At the r²SCAN level, Mn5Co3 in P4/mmm shows an E_f of -0.14 eV/atom.

According to r²SCAN, Al3Ba3Ga2 in P6_3/mmc, #194 has an E_f of -0.43 eV/atom.

According to r2SCAN+rVV10, LiMnO4 in P2_1/c, #14 (ISPIN = 1) has an E_f of -1.52 eV/atom.

At the r²SCAN level, O8V2Zn3 in Cmce, #64 shows an E_f of -2.15 eV/atom.

According to r²SCAN, AgAu in R-3m, #166 has an E_f of -0.06 eV/atom. In experiments on Ag0.5Au0.5 (alloy, Fm-3m), the formation enthalpy is -0.95 kcal/mol, or -0.0412 eV/atom (solid solution).

At the r2SCAN+rVV10 level, chalcopyrite InLiS2 shows an E_f of -1.12 eV/atom.

At the r²SCAN level, NbPdTi2 in Fm-3m, #225 shows an E_f of -0.25 eV/atom.

According to r²SCAN, Fe2MnGa in I4/mmm has an E_f of -0.05 eV/atom.

According to r²SCAN, CoMn3Nb2 in P6_3/mmc, #194 has an E_f of -0.08 eV/atom.

According to r²SCAN, ZrFe3Ge2 in P63/mmc has an E_f of -0.31 eV/atom.

According to r²SCAN, Ca4Ga3Ge in Pmm2, #25 has an E_f of -0.61 eV/atom.

At the r2SCAN+rVV10 level, LiO3PbRb in P2_1/m, #11 shows an E_f of -1.51 eV/atom.

According to HSE, Ga8Sb7P in F-43m has an E_f of -0.25 eV/atom.

According to r2SCAN+D4, C6H8O2N3Cl in P2_1/c, #14 has an E_f of -0.14 eV/atom.

At the r²SCAN level, Fe11MoY in Imm2, #44 shows an E_f of 0.05 eV/atom.

According to r²SCAN, β-GaNaO2 has an E_f of -2.06 eV/atom.

According to r²SCAN, O2Sr in I4/mmm, #139 has an E_f of -2.09 eV/atom. Experimentally, O2Sr (I4/mmm) has a formation enthalpy of -641.42 kJ/mol (298 K).

At the GGA-PBEsol level, Cr4TiZr in P-3m1, #164 shows an E_f of -0.05 eV/atom.

According to HSE, AgF5Mg2 in Cmmm, #65 has an E_f of -3.00 eV/atom.

According to r²SCAN, BO3Y in Cmcm, #63 has an E_f of -3.38 eV/atom.

According to r²SCAN, Ni3Zn in I4/mmm has an E_f of -0.11 eV/atom.

At the r²SCAN level, CaIr3 in Pm-3m, #221 shows an E_f of 0.04 eV/atom.

At the r²SCAN level, Ba2O5Sc2 in Pbam, #55 shows an E_f of -3.42 eV/atom.

At the r2SCAN+rVV10 level, BrO2RaSb in Cmcm, #63 shows an E_f of -2.19 eV/atom.

According to HSE, La2MgNiO6 in R-3 has an E_f of -2.63 eV/atom.

At the r²SCAN level, DyGaNi in Pnma, #62 shows an E_f of -0.68 eV/atom.

At the r²SCAN level, B2Rh5Sc2Ti in P4/mbm, #127 shows an E_f of -0.94 eV/atom.

At the r2SCAN+rVV10 level, HgRb2S4Sn in I-42m, #121 shows an E_f of -0.90 eV/atom.

At the HSE level, AgCoF5 in C2/c shows an E_f of -1.80 eV/atom.

According to r2SCAN+rVV10, Cd2SeTe2Zn in Cmc2_1, #36 has an E_f of -0.59 eV/atom.

According to HSE, ferroelectric LiTaO3 in R3c has an E_f of -2.80 eV/atom. When it is measured, the formation enthalpy is -1419.2 kJ/mol (hexagonal, 298 K).

According to r²SCAN, MnTl3 in P42/mnm has an E_f of 0.15 eV/atom.